Computed values

Q: What does ωB97X-D3(BJ) give for a reaction intermediate of MoF5 + Al(CH3)3 → Mo(CH3)F4 + Al(CH3)2F (ligand exchange, gas phase) (doublet, with both the old and the new bonds, off the path)?
A: The S_rel (298 K, 1 bar, separated reactants as zero) is -182.1 J/(mol K), the sum of Hirshfeld charges on the atoms of the first reactant is -0.23 e and the sum of atomic spin populations over the first reactant is 1.00.

Q: What does ωB97X-D3(BJ) give for the product complex of the vapor-phase ligand redistribution CoCl2 + AlH3 → CoHCl + AlH2Cl (S = 3/2)?
A: The S_rel (298 K, 1 bar, separated reactants as zero) is -125.3 J/(mol K), the bond length d_Cl–Al of the additional bond between the two reacting species is 2.28 Å, the Mayer bond order of the additional Cl–Al bond between the two reactants is 0.64, the sum of Hirshfeld charges on the atoms of the first reactant is 0.12 e and the sum of atomic spin populations over the first reactant is 2.90.

Q: What does ωB97X-D3(BJ) (ωB97X-V for some structures) give for the product complex of the gas-phase ligand exchange MoF6 + Al(N(CH3)2)3 → Mo(N(CH3)2)F5 + Al(N(CH3)2)2F (S = 0)?
A: The S_rel (298 K, 1 bar, separated reactants as zero) is -139.8 J/(mol K).

Task: estimate the ωB97X-D3(BJ) result for an intermediate of the gas-phase ligand exchange Co(tmeda)Cl2 + BH3 → CoH(tmeda)Cl + BH2Cl (quartet, with both the old and the new bonds; tmeda: tetramethylethylenediamine).
Answer: S_rel (298 K, 1 bar, separated reactants as zero) -150.5 J/(mol K), bond length d_Co–B of the additional bond between the two reacting species 2.56 Å, Mayer bond order of the additional Co–B bond between the two reactants 0.18, sum of Hirshfeld charges on the atoms of the first reactant 0.30 e and sum of atomic spin populations over the first reactant 2.94

Q: What does ωB97X-D3(BJ) give for an intermediate structure in the gas-phase conversion of Ni(CO)3 and SiH4 into NiH(SiH3)(CO)3 by oxidative addition (in the singlet state, with the new bonds and those yet to be cleaved)?
A: The S_rel (298 K, 1 bar, separated reactants as zero) is -117.2 J/(mol K) and the sum of Hirshfeld charges on the atoms of the first reactant is -0.02 e.

Q: What does ωB97X-D3(BJ) give for the reactant complex of the gas-phase reaction HfCpCl3 + Si(OH)(OSiH3)3 → HfCp(OH)Cl2 + SiCl(OSiH3)3 (singlet; second reactant: a molecular model of a lone silanol; surface modeled: silica)?
A: The S_rel (298 K, 1 bar, separated reactants as zero) is -229.4 J/(mol K) and the sum of Hirshfeld charges on the atoms of the first reactant is -0.06 e.

Task: estimate the ωB97X-D3(BJ) result for the reactant complex of the gas-phase protolysis ScCl3 + (CH3)3CNH2 → Sc((CH3)3CNH)Cl2 + HCl (singlet).
Answer: S_rel (298 K, 1 bar, separated reactants as zero) -162.1 J/(mol K) and sum of Hirshfeld charges on the atoms of the first reactant -0.35 e

Task: estimate the ωB97X-D3(BJ) result for the reactant complex of the gas-phase oxidative addition Rh(acac) + N2H4 → Rh(acac)(NH2)2 (triplet; acac: acetylacetonate) (remark: a ground state's spin is unsure).
Answer: S_rel (298 K, 1 bar, separated reactants as zero) -157.6 J/(mol K)

Task: estimate the ωB97X-D3(BJ) result for the product complex of the gas-phase reaction WCl5 + SiH(NH2)3 → WHCl4 + SiCl(NH2)3 (doublet; second reactant: a molecular model of a hydride on nitride; surface modeled: silicon nitride).
Answer: S_rel (298 K, 1 bar, separated reactants as zero) -175.7 J/(mol K), bond length d_W–N of the additional bond between the two reacting species 2.29 Å, Mayer bond order of the additional W–N bond between the two reactants 0.47, sum of Hirshfeld charges on the atoms of the first reactant -0.28 e and sum of atomic spin populations over the first reactant 0.99

Q: What does ωB97X-D3(BJ) give for the reactant complex of the gas-phase oxidative addition Rh(Me-amd)(CO)2 + HCl → RhH(Me-amd)Cl(CO)2 (singlet; Me-amd: N,N'-dimethylacetamidinate)?
A: The S_rel (298 K, 1 bar, separated reactants as zero) is -134.5 J/(mol K) and the sum of Hirshfeld charges on the atoms of the first reactant is 0.09 e.

Q: What does ωB97X-D3(BJ) give for the pre-reaction complex of the gas-phase protolysis Al(CH3)3 + CH3CH(CH3)OH → Al(CH3CH(CH3)O)(CH3)2 + CH4 (S = 0)?
A: The S_rel (298 K, 1 bar, separated reactants as zero) is -168.6 J/(mol K) and the sum of Hirshfeld charges on the atoms of the first reactant is -0.31 e.

Q: What does ωB97X-D3(BJ) give for an intermediate of the gas-phase ligand exchange Nb((CH3)3CN)(N(CH3)2)3 + BH3 → NbH((CH3)3CN)(N(CH3)2)2 + BH2N(CH3)2 (in the singlet state, with the new bonds and those yet to be cleaved)?
A: The S_rel (298 K, 1 bar, separated reactants as zero) is -162.0 J/(mol K), the bond length d_Nb–B of the additional bond between the two reacting species is 2.43 Å, the Mayer bond order of the additional Nb–B bond between the two reactants is 0.28, the bond length d_Nb–H of the additional bond between the two reacting species is 2.38 Å, the Mayer bond order of the additional Nb–H bond between the two reactants is 0.13 and the sum of Hirshfeld charges on the atoms of the first reactant is 0.26 e.

Task: estimate the ωB97X-D3(BJ) result for the reactant complex of the gas-phase reaction HN(CH3)2 + SiCl(OSiH3)3 → HCl + Si(OSiH3)3(N(CH3)2) (singlet; second reactant: a molecular model of a chloride; surface modeled: silica).
Answer: S_rel (298 K, 1 bar, separated reactants as zero) -187.0 J/(mol K) and sum of Hirshfeld charges on the atoms of the first reactant 0.09 e

Q: What does ωB97X-D3(BJ) give for the product complex (PC) for the silylation HfCl4(g) + SiH2Cl2(g) → Hf(SiHCl2)Cl3(g) + HCl(g) (S = 0)?
A: The S_rel (298 K, 1 bar, separated reactants as zero) is -143.3 J/(mol K), the bond length d_Hf–Cl of the additional bond between the two reacting species is 2.71 Å, the Mayer bond order of the additional Hf–Cl bond between the two reactants is 0.38 and the sum of Hirshfeld charges on the atoms of the first reactant is -0.08 e.

Q: What does ωB97X-D3(BJ) give for the pre-addition complex of MoO2F2 with H2O en route to MoO(OH)2F2 in the gas phase (S = 0)?
A: The S_rel (298 K, 1 bar, separated reactants as zero) is -131.7 J/(mol K) and the sum of Hirshfeld charges on the atoms of the first reactant is -0.17 e.

Q: What does ωB97X-D3(BJ) give for the complex formed between NbCl5 and CH3 prior to the gas-phase abstraction yielding NbCl4 and CH3Cl (spin doublet)?
A: The S_rel (298 K, 1 bar, separated reactants as zero) is -111.6 J/(mol K), the bond length d_Nb–C of the additional bond between the two reacting species is 2.85 Å, the Mayer bond order of the additional Nb–C bond between the two reactants is 0.36, the sum of Hirshfeld charges on the atoms of the first reactant is -0.10 e and the sum of atomic spin populations over the first reactant is 0.21.